Calculated properties

[a dielectric-dependent hybrid with spin–orbit coupling] interface of β-Al0.25In0.25Ga1.5O3 with β-Al1.5Ga0.5O3 on a (010) β-Al0.75Ga1.25O3 substrate: conduction band offset ΔEc (positive if lower in the first layer) = 1.60 eV, calculated bandgap of the first layer = 5.09 eV, calculated bandgap of the second layer = 6.86 eV
[HSE06 with spin–orbit coupling] interface of Hg0.6875Zn0.3125Te with Hg0.5625Mg0.4375Te on a (110) CdTe substrate: conduction band offset ΔEc (positive if lower in the first layer) = 0.481 eV, valence band offset ΔEv (positive if lower in the second layer) = 0.356 eV, calculated bandgap of the first layer = 0.124 eV, calculated bandgap of the second layer = 0.961 eV
[HSE06 with spin–orbit coupling] interface of In0.375Ga0.625As with In0.75Ga0.25As0.125P0.875 on a (001) In0.375Ga0.625As substrate: conduction band offset ΔEc (positive if lower in the first layer) = 0.262 eV, valence band offset ΔEv (positive if lower in the second layer) = 0.365 eV, calculated bandgap of the first layer = 0.743 eV, calculated bandgap of the second layer = 1.37 eV
[HSE06 with spin–orbit coupling] Si0.09375Ge0.90625/Si on Si(001): conduction band offset ΔEc (positive if lower in the first layer) = -0.343 eV, valence band offset ΔEv (positive if lower in the second layer) = 0.953 eV, calculated bandgap of the first layer = 0.513 eV, calculated bandgap of the second layer = 1.12 eV
[HSE06 with spin–orbit coupling] interface of In0.4375Ga0.5625As with In0.1875Al0.8125As0.6875Sb0.3125 on a (001) In0.82Al0.18As substrate: conduction band offset ΔEc (positive if lower in the first layer) = 0.987 eV, valence band offset ΔEv (positive if lower in the second layer) = 0.130 eV, calculated bandgap of the first layer = 0.358 eV, calculated bandgap of the second layer = 1.47 eV
[HSE06 with spin–orbit coupling] interface of In0.1875Ga0.8125As0.3125Sb0.6875 with AlAs0.1875Sb0.8125 on a (001) InAs substrate: conduction band offset ΔEc (positive if lower in the first layer) = 0.680 eV, valence band offset ΔEv (positive if lower in the second layer) = 0.452 eV, calculated bandgap of the first layer = 0.340 eV, calculated bandgap of the second layer = 1.47 eV
[HSE06 with spin–orbit coupling] interface of In0.5Ga0.5As with Al0.25Ga0.75As0.125Sb0.875 on a (001) InP substrate: conduction band offset ΔEc (positive if lower in the first layer) = 0.888 eV, valence band offset ΔEv (positive if lower in the second layer) = -0.634 eV, calculated bandgap of the first layer = 0.652 eV, calculated bandgap of the second layer = 0.906 eV
[HSE06 with spin–orbit coupling] interface of InAs0.25P0.75 with In0.3125Al0.6875As0.5P0.5 on a (001) InP substrate: conduction band offset ΔEc (positive if lower in the first layer) = 0.479 eV, valence band offset ΔEv (positive if lower in the second layer) = 0.101 eV, calculated bandgap of the first layer = 1.09 eV, calculated bandgap of the second layer = 1.67 eV
[HSE06 with spin–orbit coupling] interface of silicon with Si0.6875Ge0.1875Sn0.125 on a (001) Si0.96875Sn0.03125 substrate: conduction band offset ΔEc (positive if lower in the first layer) = 0.125 eV, valence band offset ΔEv (positive if lower in the second layer) = -0.567 eV, calculated bandgap of the first layer = 1.03 eV, calculated bandgap of the second layer = 0.585 eV
[HSE06 with spin–orbit coupling] interface of gallium antimonide with In0.8125Al0.1875As on a (110) In0.555Ga0.445As substrate: conduction band offset ΔEc (positive if lower in the first layer) = -0.501 eV, valence band offset ΔEv (positive if lower in the second layer) = 0.870 eV, calculated bandgap of the first layer = 0.404 eV, calculated bandgap of the second layer = 0.774 eV
[a dielectric-dependent hybrid with spin–orbit coupling] interface of β-Al0.25In0.25Ga1.5O3 with β-AlIn0.5Ga0.5O3 on a (010) β-AlIn0.5Ga0.5O3 substrate: conduction band offset ΔEc (positive if lower in the first layer) = 0.0900 eV, calculated bandgap of the first layer = 4.94 eV, calculated bandgap of the second layer = 5.14 eV
[HSE06 with spin–orbit coupling] interface of In0.5Al0.5As with gallium antimonide on a (001) In0.625Al0.375As substrate: conduction band offset ΔEc (positive if lower in the first layer) = 0.403 eV, valence band offset ΔEv (positive if lower in the second layer) = -1.07 eV, calculated bandgap of the first layer = 1.35 eV, calculated bandgap of the second layer = 0.688 eV
[HSE06 with spin–orbit coupling] interface of In0.375Ga0.625As0.3125Sb0.6875 with In0.25Al0.75As0.75Sb0.25 on a (001) In0.625Al0.375As substrate: conduction band offset ΔEc (positive if lower in the first layer) = 0.410 eV, valence band offset ΔEv (positive if lower in the second layer) = 0.749 eV, calculated bandgap of the first layer = 0.371 eV, calculated bandgap of the second layer = 1.53 eV
[HSE06 with spin–orbit coupling] interface of zinc selenide with Hg0.375Zn0.625S on a (001) GaAs substrate: conduction band offset ΔEc (positive if lower in the first layer) = -0.770 eV, valence band offset ΔEv (positive if lower in the second layer) = 0.284 eV, calculated bandgap of the first layer = 2.32 eV, calculated bandgap of the second layer = 1.83 eV
[HSE06 with spin–orbit coupling] interface of ZnS0.6875Te0.3125 with ZnS0.3125Se0.6875 on a (001) ZnS0.5625Se0.4375 substrate: conduction band offset ΔEc (positive if lower in the first layer) = -0.0304 eV, valence band offset ΔEv (positive if lower in the second layer) = 0.604 eV, calculated bandgap of the first layer = 1.99 eV, calculated bandgap of the second layer = 2.56 eV
[HSE06 with spin–orbit coupling] interface of Zn0.0625Cd0.9375Se with Zn0.25Mg0.75Se on a (001) Zn0.375Cd0.625Se substrate: conduction band offset ΔEc (positive if lower in the first layer) = 1.05 eV, valence band offset ΔEv (positive if lower in the second layer) = 0.628 eV, calculated bandgap of the first layer = 1.38 eV, calculated bandgap of the second layer = 3.05 eV
[HSE06 with spin–orbit coupling] InAs/GaAs0.0625Sb0.9375 on InP(001): conduction band offset ΔEc (positive if lower in the first layer) = 1.01 eV, valence band offset ΔEv (positive if lower in the second layer) = -0.642 eV, calculated bandgap of the first layer = 0.319 eV, calculated bandgap of the second layer = 0.688 eV
[HSE06 with spin–orbit coupling] interface of Hg0.3125Zn0.375Cd0.3125S0.375Se0.5Te0.125 with Zn0.75Mg0.25S0.3125Se0.125Te0.5625 on a (001) InP substrate: conduction band offset ΔEc (positive if lower in the first layer) = 1.17 eV, valence band offset ΔEv (positive if lower in the second layer) = -0.0711 eV, calculated bandgap of the first layer = 1.03 eV, calculated bandgap of the second layer = 2.13 eV
[a dielectric-dependent hybrid with spin–orbit coupling] interface of β-Al0.5Ga1.5O3 with β-Al0.75In0.25GaO3 on a (010) β-Al0.5Ga1.5O3 substrate: conduction band offset ΔEc (positive if lower in the first layer) = 0.0240 eV, calculated bandgap of the first layer = 5.58 eV, calculated bandgap of the second layer = 5.61 eV
[HSE06 with spin–orbit coupling] interface of germanium with Al0.875Ga0.125As0.8125Sb0.1875 on a (110) GaAs substrate (remark: this method failed a lab check: barrier for electrons): conduction band offset ΔEc (positive if lower in the first layer) = -0.0554 eV
[HSE06 with spin–orbit coupling] interface of Zn0.3125Cd0.6875Se with Zn0.125Mg0.875S0.5Se0.5 on a (001) InP substrate: conduction band offset ΔEc (positive if lower in the first layer) = 1.04 eV, valence band offset ΔEv (positive if lower in the second layer) = 0.942 eV, calculated bandgap of the first layer = 1.56 eV, calculated bandgap of the second layer = 3.54 eV
[HSE06 with spin–orbit coupling] interface of In0.375Ga0.625As with In0.5625Ga0.4375P on a (001) In0.125Ga0.875As substrate: conduction band offset ΔEc (positive if lower in the first layer) = 0.443 eV, valence band offset ΔEv (positive if lower in the second layer) = 0.547 eV, calculated bandgap of the first layer = 0.792 eV, calculated bandgap of the second layer = 1.78 eV
[a dielectric-dependent hybrid with spin–orbit coupling] interface of β-Al0.5In0.25Ga1.25O3 with β-Al1.5In0.25Ga0.25O3 on a (010) β-Al0.5In0.25Ga1.25O3 substrate: conduction band offset ΔEc (positive if lower in the first layer) = 0.720 eV, calculated bandgap of the first layer = 5.13 eV, calculated bandgap of the second layer = 6.12 eV
[HSE06 with spin–orbit coupling] interface of In0.375Ga0.625As0.125Sb0.875 with AlAs0.125Sb0.875 on a (001) GaSb substrate: conduction band offset ΔEc (positive if lower in the first layer) = 0.675 eV, valence band offset ΔEv (positive if lower in the second layer) = 0.533 eV, calculated bandgap of the first layer = 0.300 eV, calculated bandgap of the second layer = 1.51 eV
[a dielectric-dependent hybrid with spin–orbit coupling] interface of LaAl0.25Y0.75O3 with KTa0.5Sb0.5O3 on a (001) LaScO3 substrate (remark: this method failed a lab check: barrier for electrons): conduction band offset ΔEc (positive if lower in the first layer) = -2.30 eV
[HSE06 with spin–orbit coupling] interface of Al0.25Ga0.75As with In0.0625Ga0.9375As0.625Sb0.375 on a (001) GaAs substrate: conduction band offset ΔEc (positive if lower in the first layer) = -0.128 eV, valence band offset ΔEv (positive if lower in the second layer) = -0.723 eV, calculated bandgap of the first layer = 1.62 eV, calculated bandgap of the second layer = 0.772 eV
[HSE06 with spin–orbit coupling] interface of Al0.625Ga0.375N with gallium nitride on a (10−10) Al0.3125Ga0.6875N substrate: conduction band offset ΔEc (positive if lower in the first layer) = -0.645 eV, calculated bandgap of the first layer = 4.51 eV, calculated bandgap of the second layer = 3.33 eV
[HSE06 with spin–orbit coupling] interface of In0.875Ga0.125As with In0.75Al0.25As0.5P0.5 on a (001) In0.75Al0.25As substrate: conduction band offset ΔEc (positive if lower in the first layer) = 0.551 eV, valence band offset ΔEv (positive if lower in the second layer) = 0.305 eV, calculated bandgap of the first layer = 0.353 eV, calculated bandgap of the second layer = 1.21 eV
[HSE06 with spin–orbit coupling] interface of GaAs0.25Sb0.75 with aluminum arsenide on a (110) In0.3Ga0.7As substrate: conduction band offset ΔEc (positive if lower in the first layer) = 0.0673 eV, valence band offset ΔEv (positive if lower in the second layer) = 1.36 eV, calculated bandgap of the first layer = 0.469 eV, calculated bandgap of the second layer = 1.90 eV
[HSE06 with spin–orbit coupling] interface of In0.125Ga0.875As0.625Sb0.375 with In0.3125Al0.6875As0.375Sb0.625 on a (001) InP substrate: conduction band offset ΔEc (positive if lower in the first layer) = 0.635 eV, calculated bandgap of the first layer = 0.596 eV, calculated bandgap of the second layer = 1.17 eV
[a dielectric-dependent hybrid with spin–orbit coupling] interface of β-In0.25Ga1.75O3 with β-Al1.25In0.25Ga0.5O3 on a (010) β-In0.25Ga1.75O3 substrate: conduction band offset ΔEc (positive if lower in the first layer) = 0.925 eV, calculated bandgap of the first layer = 4.75 eV, calculated bandgap of the second layer = 5.76 eV
[HSE06 with spin–orbit coupling] In0.25Ga0.75N/Al0.75Ga0.25N on GaN(0001): conduction band offset ΔEc (positive if lower in the first layer) = 1.56 eV, calculated bandgap of the first layer = 2.30 eV, calculated bandgap of the second layer = 4.54 eV